Simulation summary

GGA-PBEsol predicts that KCoO$_{2}$ in P6$_{3}$/mmc (remark: doubtful) has a mean electronic dielectric constant ε$_{∞}$ of 8.171 and a direction-averaged n(0) of 2.858.
PET-OMat-S (machine-learned potential) predicts that Mo5Ni4 in I4/mmm (+2% uniaxial strain along [110], other dimensions held) has an energy relative to the unstrained structure of 4.628 meV/atom and a σ (uniaxial, tension positive) of 5.355 GPa.
OFR2 gives Sr$_{2}$Pd$_{4}$Si$_{3}$ in I$\bar{4}$m2 (remark: doubtful) a DOS within ~0.2 eV of E$_{F}$ of 0.678 states/eV per atom.
r²SCAN predicts that V2CrSi6 in C222 (+1% biaxial strain in the (100) plane) has a d$_{max}$ from Si to its first coordination shell of 2.663 Å and a strain component in the direction normal to (100) of -0.356 %.
rVV10 predicts that TiFe$_{2}$Cd in P4/mmm (remark: doubtful; without LO-TO splitting) has a highest Γ-point phonon frequency of 265 cm⁻¹.
r²SCAN gives Hf$_{2}$CdC in Cmcm a mass density of 11.76 g/cm^3, an avg. NN distance r$_{NN}$ of 2.378 Å, a lattice parameter a of 3.263 Å, a unit cell dimension b of 18.14 Å, a lattice parameter c of 4.596 Å and a mean distance d$_{avg}$ of the 2 nearest atoms from the Cd site of 2.797 Å.
HSE06+D3(BJ) gives C$_{5}$H$_{10}$CdN$_{4}$O$_{4}$S$_{2}$ in P2$_{1}$2$_{1}$2$_{1}$ (pressurized to 4 GPa) a CBM effective mass of 2.81 m_0.
LAK predicts that D03 Ni$_{3}$Sn has a DOS within ~0.2 eV of E$_{F}$ of 0.685 states/eV per atom and a ⟨v$_{F}$⟩ of 4.786 10⁵ m/s.